Relaxed structures from a DFT study of As on Ga's site at the P core of the 90° Shockley partial in GaP (F-43m)

They can include metastable forms and reference structures, such as a clean host or a free molecule. Learned potentials proposed many of the starting structures, and made any amorphous part.

The defect in the dipole's cell (AsGa287P288, charge +2), relaxed in r2SCAN:
576
Lattice="18.8726 -18.9398 0.0166 21.1277 18.9398 -0.0294 0 0 15.4207" pbc="T T T"
P 19.646 -16.173 0.012
Ga 21.847 -15.367 0.014
P 15.067 -13.021 0.014
P 21.752 -13.008 0.007
Ga 17.3 -12.224 0.013
P 10.559 -9.872 0.02
P 17.276 -9.858 0.008
Ga 19.507 -9.07 0.005
P 19.547 -6.705 0.002
P 26.172 -6.701 0
Ga 8.268 -5.895 0.016
Ga 15.099 -5.91 0.001
Ga 28.39 -5.932 0.022
P 28.481 -3.561 0.023
P 34.831 -3.641 0.004
P 8.181 -3.526 0.016
P 15.221 -3.545 -0.002
Ga 3.661 -2.761 0.014
Ga 17.493 -2.761 -0.003
P 17.819 -0.409 -0.004
Ga 1.062 0.406 0.009
P 34.06 2.702 0.025
P 13.796 2.893 -0.007
Ga 16.003 3.611 -0.008
Ga 36.293 3.553 -0.002
P 29.439 5.838 0.01
P 22.682 5.923 -0.01
P 16.068 5.951 0.002
Ga 18.278 6.724 -0.007
Ga 24.923 6.701 -0.009
Ga 31.68 6.672 0.002
P 11.669 9.06 -0.011
P 18.296 9.075 0.002
P 24.956 9.068 -0.006
Ga 13.878 9.823 0.023
Ga 20.506 9.869 -0.007
Ga 27.193 9.855 0.004
P 20.467 12.23 -0.006
P 27.168 12.228 -0.007
Ga 16.048 12.948 -0.004
Ga 22.682 13.019 -0.011
P 22.572 15.382 -0.018
Ga 18.123 16.154 -0.012
P 3.325 -0.401 0.051
Ga 7.582 0.42 0.067
Ga 29.421 3.438 0.058
P 13.85 12.168 0.066
Ga 13.405 0.596 0.198
Ga 30.707 -2.813 0.304
P 31.467 -0.589 0.997
Ga 11.12 0.604 1.342
P 11.764 -3.441 1.801
P 33.485 -0.663 1.845
P 27.752 -0.459 1.849
Ga 23.415 0.407 1.838
P 10.548 2.845 1.834
P 16.324 -16.176 1.94
Ga 18.539 -15.37 1.941
P 18.428 -13.012 1.937
P 25.041 -12.974 1.916
Ga 13.912 -12.259 1.944
Ga 20.644 -12.219 1.933
P 13.91 -9.871 1.935
P 20.614 -9.86 1.93
P 27.22 -9.851 1.915
Ga 16.155 -9.073 1.938
Ga 22.828 -9.064 1.928
Ga 29.44 -9.129 1.928
Ga 9.439 -9.044 1.949
P 29.439 -6.798 1.934
P 16.196 -6.699 1.939
P 22.861 -6.707 1.925
P 9.45 -6.645 1.938
Ga 18.445 -5.917 1.931
Ga 25.078 -5.93 1.922
Ga 11.707 -5.836 1.879
P 25.173 -3.569 1.914
P 4.825 -3.536 1.949
P 18.571 -3.55 1.932
Ga 27.388 -2.813 1.929
Ga 14.108 -2.718 1.904
Ga 20.823 -2.75 1.915
P 21.143 -0.395 1.892
Ga 16.808 0.414 1.933
Ga 37.758 0.405 1.897
P 4.072 2.768 1.924
P 17.033 2.768 1.92
P 23.696 2.759 1.895
Ga 25.98 3.519 1.902
Ga 6.236 3.623 1.893
Ga 19.255 3.563 1.915
Ga 12.715 3.684 1.906
P 32.794 5.828 1.926
P 19.357 5.921 1.92
P 26.054 5.892 1.91
P 12.762 6.005 1.925
Ga 14.981 6.724 1.93
Ga 21.579 6.719 1.917
Ga 28.314 6.657 1.946
Ga 8.365 6.754 1.876
P 14.985 9.064 1.946
P 21.612 9.081 1.922
P 28.336 9.053 1.927
Ga 17.19 9.847 1.931
Ga 23.839 9.871 1.919
P 17.152 12.199 1.935
P 23.812 12.238 1.919
Ga 19.349 13.004 1.924
Ga 26.04 13.036 1.921
P 19.238 15.363 1.915
Ga 21.431 16.168 1.907
P 21.125 18.531 1.902
Ga 33.816 -2.985 2.003
Ga 7.056 -2.705 1.979
P 14.588 -0.388 1.974
Ga 4.436 0.416 1.977
Ga 32.825 3.421 1.951
Ga 31.642 -6.068 2.051
P 6.731 -0.344 2.097
P 30.485 2.642 2.05
P 31.631 -3.743 2.203
Ga 29.914 0.332 2.437
P 11.319 -0.363 3.567
Ga 26.61 0.38 3.716
Ga 26.116 -9.104 3.846
P 12.814 -6.639 3.837
Ga 21.774 -5.916 3.85
P 28.337 -3.764 3.843
P 21.892 -3.554 3.843
Ga 24.118 -2.764 3.835
Ga 10.735 -2.67 3.778
P 24.393 -0.407 3.802
P 36.67 -0.418 3.808
Ga 1.075 0.408 3.849
Ga 20.066 0.409 3.839
Ga 34.398 0.375 3.803
P 34.066 2.724 3.849
P 13.745 2.779 3.818
P 20.339 2.763 3.837
P 7.286 2.889 3.838
Ga 15.956 3.559 3.846
Ga 22.585 3.562 3.825
Ga 36.304 3.553 3.834
Ga 9.477 3.679 3.782
P 22.691 5.926 3.837
P 9.466 6.009 3.798
Ga 18.26 6.7 3.849
Ga 24.933 6.714 3.834
Ga 11.672 6.756 3.85
P 24.974 9.088 3.841
Ga 27.216 9.891 3.847
P 27.218 12.283 3.843
Ga 22.672 13.01 3.845
P 22.557 15.371 3.839
P 19.649 -16.174 3.869
Ga 21.849 -15.369 3.868
P 15.073 -13.024 3.865
P 21.744 -13.016 3.862
Ga 17.304 -12.228 3.863
Ga 23.945 -12.22 3.855
P 10.559 -9.871 3.872
P 17.28 -9.863 3.86
P 23.909 -9.871 3.855
Ga 19.509 -9.074 3.857
Ga 12.793 -9.035 3.855
P 26.12 -6.767 3.85
P 19.548 -6.711 3.855
Ga 28.341 -6.083 3.858
Ga 15.08 -5.882 3.863
Ga 8.335 -5.795 3.871
P 34.889 -3.666 3.935
P 15.174 -3.507 3.871
P 8.352 -3.375 3.874
Ga 3.638 -2.771 3.867
Ga 17.467 -2.745 3.855
P 3.313 -0.409 3.866
P 17.8 -0.393 3.89
Ga 13.533 0.413 3.898
P 27.072 2.714 3.854
P 16.045 5.914 3.856
P 29.425 5.86 3.906
Ga 31.678 6.673 3.854
P 11.667 9.085 3.855
P 18.286 9.055 3.855
Ga 13.892 9.796 3.89
Ga 20.496 9.857 3.851
P 13.883 12.124 3.935
P 20.46 12.218 3.851
Ga 16.07 12.929 3.892
Ga 18.154 16.161 3.854
Ga 29.398 3.472 3.956
Ga 30.458 -2.926 4.101
Ga 7.702 0.589 4.07
P 29.863 -0.623 4.678
Ga 9.977 0.599 5.199
P 27.777 -0.609 5.506
P 33.445 -0.474 5.729
Ga 23.355 0.422 5.733
Ga 37.768 0.405 5.736
P 10.522 2.841 5.69
Ga 12.725 3.6 5.746
Ga 25.934 3.556 5.747
Ga 8.37 6.746 5.742
P 16.31 -16.177 5.796
Ga 18.531 -15.375 5.797
P 18.422 -13.016 5.794
P 25.041 -12.975 5.794
Ga 13.949 -12.216 5.791
Ga 20.639 -12.226 5.791
P 20.606 -9.867 5.788
P 27.222 -9.854 5.775
P 13.927 -9.843 5.78
Ga 16.168 -9.062 5.785
Ga 22.819 -9.075 5.78
Ga 29.437 -9.114 5.801
Ga 9.438 -9.04 5.797
P 29.435 -6.78 5.806
P 16.206 -6.695 5.78
P 22.845 -6.721 5.78
P 9.449 -6.643 5.797
Ga 25.061 -5.962 5.777
Ga 18.45 -5.915 5.78
Ga 11.705 -5.833 5.783
P 4.805 -3.557 5.787
P 18.572 -3.552 5.774
P 25.129 -3.61 5.773
P 11.757 -3.435 5.782
Ga 27.339 -2.918 5.751
Ga 20.819 -2.754 5.769
Ga 33.745 -2.84 5.809
Ga 7.028 -2.723 5.785
Ga 14.079 -2.694 5.822
P 21.123 -0.399 5.764
Ga 4.31 0.418 5.813
Ga 16.689 0.412 5.822
P 4.067 2.775 5.782
P 17.019 2.761 5.776
P 23.667 2.771 5.759
Ga 32.93 3.541 5.8
Ga 6.242 3.622 5.79
Ga 19.25 3.553 5.766
P 12.752 5.945 5.764
P 19.354 5.915 5.775
P 26.037 5.92 5.768
P 32.845 5.908 5.779
Ga 14.967 6.698 5.789
Ga 21.578 6.71 5.767
Ga 28.289 6.704 5.8
P 14.985 9.039 5.813
P 21.61 9.073 5.776
P 28.326 9.084 5.784
Ga 17.195 9.818 5.793
Ga 23.837 9.861 5.771
P 17.171 12.164 5.807
P 23.805 12.227 5.771
Ga 19.357 13.001 5.785
Ga 26.032 13.019 5.767
P 19.255 15.364 5.783
Ga 21.445 16.172 5.775
P 21.149 18.537 5.755
Ga 31.644 -6.052 5.865
P 31.616 -3.712 5.948
P 6.523 -0.393 5.859
P 14.386 -0.337 5.935
P 30.693 2.704 5.895
Ga 31.3 0.41 6.212
P 9.792 -0.385 7.419
Ga 26.785 0.396 7.523
Ga 10.411 -2.693 7.628
P 24.494 -0.403 7.603
Ga 34.537 0.369 7.609
P 27.094 2.738 7.644
Ga 9.488 3.646 7.633
P 19.648 -16.174 7.727
Ga 21.848 -15.369 7.726
P 15.074 -13.013 7.723
P 21.75 -13.01 7.719
Ga 17.305 -12.22 7.723
Ga 23.944 -12.185 7.711
P 10.558 -9.862 7.728
P 17.276 -9.855 7.718
P 23.922 -9.837 7.709
Ga 12.801 -9.057 7.711
Ga 19.506 -9.069 7.715
Ga 26.137 -9.067 7.701
P 12.84 -6.676 7.692
P 19.543 -6.705 7.713
P 26.159 -6.715 7.707
Ga 28.377 -5.964 7.725
Ga 8.268 -5.892 7.726
Ga 15.1 -5.908 7.712
Ga 21.771 -5.915 7.708
P 28.439 -3.598 7.714
P 34.843 -3.648 7.724
P 8.181 -3.524 7.726
P 15.22 -3.544 7.709
P 21.887 -3.549 7.701
Ga 3.664 -2.762 7.73
Ga 17.492 -2.761 7.709
Ga 24.115 -2.753 7.689
P 17.814 -0.409 7.707
P 36.747 -0.422 7.682
Ga 1.066 0.405 7.738
Ga 20.052 0.408 7.685
P 34.084 2.713 7.717
P 7.33 2.787 7.698
P 20.327 2.761 7.697
P 13.796 2.892 7.704
Ga 29.403 3.489 7.744
Ga 16.004 3.609 7.705
Ga 22.569 3.566 7.687
Ga 36.31 3.564 7.705
P 16.07 5.949 7.717
P 22.679 5.925 7.699
P 29.424 5.874 7.719
P 9.461 5.98 7.663
Ga 11.674 6.722 7.691
Ga 18.28 6.719 7.709
Ga 24.918 6.707 7.698
Ga 31.674 6.685 7.701
P 11.67 9.056 7.7
P 18.299 9.07 7.724
P 24.954 9.073 7.703
Ga 13.882 9.812 7.738
Ga 20.508 9.866 7.708
Ga 27.19 9.864 7.712
P 20.47 12.227 7.714
P 27.166 12.234 7.703
Ga 16.054 12.943 7.717
Ga 22.685 13.017 7.705
P 22.576 15.38 7.704
Ga 18.133 16.15 7.705
P 3.326 -0.402 7.773
Ga 7.583 0.419 7.773
P 13.858 12.155 7.78
Ga 30.661 -2.908 7.922
Ga 13.407 0.595 7.91
P 31.269 -0.613 8.414
Ga 11.122 0.604 9.049
P 33.306 -0.597 9.381
P 11.764 -3.439 9.512
P 27.644 -0.452 9.498
Ga 23.388 0.41 9.549
P 10.548 2.845 9.544
P 18.428 -13.011 9.648
P 25.041 -12.975 9.627
Ga 13.912 -12.256 9.649
Ga 20.644 -12.219 9.645
P 13.909 -9.869 9.644
P 20.613 -9.86 9.64
P 27.219 -9.853 9.626
Ga 16.154 -9.073 9.648
Ga 22.826 -9.066 9.639
Ga 29.44 -9.134 9.638
P 29.432 -6.802 9.642
P 22.856 -6.709 9.634
P 9.45 -6.642 9.649
Ga 18.443 -5.917 9.643
Ga 25.072 -5.934 9.63
Ga 11.707 -5.834 9.59
P 18.568 -3.551 9.645
P 25.16 -3.572 9.617
Ga 20.818 -2.751 9.63
Ga 27.372 -2.818 9.624
Ga 14.108 -2.718 9.617
P 21.126 -0.396 9.606
Ga 16.81 0.413 9.648
Ga 37.739 0.41 9.633
P 4.074 2.767 9.637
P 17.034 2.766 9.633
P 23.684 2.761 9.603
Ga 32.831 3.437 9.627
Ga 25.962 3.529 9.595
Ga 6.238 3.623 9.603
Ga 19.257 3.56 9.629
Ga 12.716 3.684 9.617
P 32.79 5.838 9.623
P 19.36 5.917 9.635
P 26.047 5.901 9.618
P 12.762 6.006 9.637
Ga 14.981 6.725 9.645
Ga 21.581 6.716 9.63
Ga 8.365 6.753 9.587
P 21.615 9.079 9.636
P 28.332 9.068 9.638
Ga 17.189 9.851 9.649
Ga 23.841 9.87 9.633
P 23.815 12.236 9.634
Ga 19.348 13.006 9.641
Ga 26.042 13.035 9.635
P 19.233 15.366 9.639
Ga 21.428 16.169 9.628
P 21.111 18.532 9.63
P 16.327 -16.171 9.654
Ga 18.543 -15.368 9.655
Ga 9.439 -9.04 9.659
P 16.195 -6.699 9.65
Ga 31.631 -6.064 9.748
P 4.829 -3.536 9.664
Ga 33.754 -2.918 9.656
Ga 7.058 -2.706 9.691
P 14.588 -0.388 9.688
Ga 4.441 0.416 9.691
P 30.471 2.672 9.71
Ga 28.302 6.68 9.65
P 14.984 9.066 9.666
P 17.148 12.206 9.659
P 6.736 -0.344 9.807
P 31.596 -3.728 9.869
Ga 29.793 0.397 9.903
P 11.315 -0.362 11.28
Ga 26.584 0.391 11.408
P 12.813 -6.641 11.548
P 28.334 -3.757 11.541
Ga 24.125 -2.765 11.549
Ga 10.735 -2.67 11.49
P 24.38 -0.406 11.509
P 36.558 -0.412 11.507
Ga 34.235 0.389 11.468
P 27.053 2.721 11.546
P 34.046 2.74 11.538
P 13.745 2.78 11.529
P 7.29 2.891 11.549
Ga 22.586 3.559 11.54
Ga 36.302 3.551 11.539
Ga 9.48 3.682 11.491
P 9.467 6.012 11.51
Ga 24.934 6.712 11.548
P 19.651 -16.172 11.582
Ga 21.851 -15.366 11.579
P 15.066 -13.026 11.574
P 21.745 -13.014 11.573
Ga 17.301 -12.229 11.573
Ga 23.946 -12.218 11.566
P 10.559 -9.874 11.582
P 17.278 -9.865 11.571
P 23.91 -9.869 11.565
Ga 19.508 -9.075 11.569
Ga 26.117 -9.101 11.557
Ga 12.792 -9.037 11.566
P 26.119 -6.762 11.559
P 19.549 -6.712 11.566
Ga 28.339 -6.079 11.566
Ga 15.08 -5.883 11.575
Ga 21.775 -5.916 11.562
Ga 8.337 -5.797 11.583
P 21.896 -3.554 11.556
P 34.824 -3.598 11.617
P 15.174 -3.508 11.583
P 8.354 -3.378 11.585
Ga 3.639 -2.771 11.58
Ga 17.467 -2.746 11.57
P 3.314 -0.409 11.579
P 17.803 -0.394 11.606
Ga 1.075 0.409 11.564
Ga 13.532 0.414 11.61
Ga 20.07 0.406 11.561
P 20.341 2.76 11.553
Ga 29.365 3.487 11.612
Ga 15.957 3.559 11.558
P 16.046 5.914 11.569
P 22.693 5.924 11.551
P 29.419 5.868 11.602
Ga 18.261 6.7 11.561
Ga 31.679 6.668 11.561
Ga 11.674 6.761 11.561
P 11.665 9.091 11.567
P 18.287 9.056 11.568
P 24.976 9.086 11.555
Ga 13.885 9.818 11.601
Ga 20.498 9.857 11.563
Ga 27.217 9.89 11.564
P 13.862 12.156 11.648
P 20.46 12.218 11.564
P 27.22 12.281 11.557
Ga 16.042 12.976 11.591
Ga 22.673 13.009 11.558
P 22.558 15.371 11.552
Ga 18.115 16.175 11.558
Ga 30.457 -2.917 11.775
Ga 7.704 0.591 11.776
P 29.847 -0.585 12.089
Ga 9.986 0.602 12.92
P 27.839 -0.587 13.141
Ga 37.72 0.406 13.428
P 10.523 2.845 13.402
P 21.117 18.541 13.45
P 16.299 -16.175 13.504
Ga 18.525 -15.375 13.506
P 18.419 -13.016 13.504
P 25.043 -12.973 13.504
Ga 13.943 -12.224 13.503
Ga 20.638 -12.225 13.502
P 20.609 -9.865 13.498
P 13.924 -9.849 13.491
P 27.222 -9.849 13.486
Ga 16.166 -9.066 13.497
Ga 22.823 -9.07 13.492
Ga 29.436 -9.105 13.513
Ga 9.44 -9.048 13.51
P 29.427 -6.768 13.519
P 16.206 -6.698 13.491
P 22.855 -6.714 13.491
P 9.45 -6.649 13.509
Ga 18.451 -5.916 13.492
Ga 25.073 -5.949 13.49
Ga 11.705 -5.836 13.494
P 4.808 -3.558 13.498
P 18.577 -3.553 13.486
P 25.161 -3.594 13.483
P 11.756 -3.437 13.493
Ga 27.382 -2.896 13.467
Ga 20.827 -2.754 13.484
Ga 33.684 -2.824 13.528
Ga 7.031 -2.726 13.495
Ga 14.079 -2.695 13.533
P 21.142 -0.4 13.484
P 33.29 -0.42 13.475
Ga 4.318 0.421 13.519
Ga 16.69 0.411 13.534
Ga 23.382 0.417 13.462
P 30.674 2.717 13.528
P 4.071 2.777 13.492
P 17.02 2.76 13.488
P 23.675 2.767 13.475
Ga 25.941 3.549 13.462
Ga 32.937 3.522 13.508
Ga 6.245 3.625 13.502
Ga 12.727 3.604 13.457
Ga 19.252 3.552 13.479
P 12.752 5.949 13.475
P 19.356 5.914 13.486
P 26.041 5.913 13.482
P 32.837 5.893 13.49
Ga 14.966 6.706 13.497
Ga 21.58 6.709 13.479
Ga 28.296 6.687 13.517
Ga 8.371 6.751 13.453
P 14.981 9.05 13.519
P 21.612 9.072 13.486
P 28.33 9.071 13.497
Ga 17.188 9.834 13.494
Ga 23.839 9.859 13.483
P 17.156 12.186 13.498
P 23.807 12.225 13.482
Ga 19.348 13.008 13.488
Ga 26.034 13.017 13.479
P 19.235 15.372 13.48
Ga 21.43 16.177 13.476
Ga 31.624 -6.014 13.584
P 6.532 -0.394 13.568
P 14.386 -0.338 13.646
P 31.558 -3.662 13.685
As 31.017 0.324 13.934
P 9.79 -0.387 15.134
Ga 10.411 -2.696 15.339
P 24.56 -0.407 15.322
Ga 26.879 0.387 15.275
Ga 9.488 3.649 15.345
Ga 23.946 -12.181 15.421
P 23.927 -9.832 15.42
Ga 12.8 -9.062 15.423
Ga 26.142 -9.056 15.413
P 12.84 -6.68 15.402
Ga 21.777 -5.912 15.419
P 21.903 -3.547 15.412
Ga 24.138 -2.753 15.402
P 36.717 -0.421 15.371
Ga 20.059 0.408 15.397
Ga 34.479 0.354 15.386
P 27.112 2.731 15.361
P 7.331 2.788 15.409
P 20.332 2.761 15.408
Ga 22.576 3.564 15.402
P 9.462 5.982 15.374
Ga 11.673 6.726 15.401
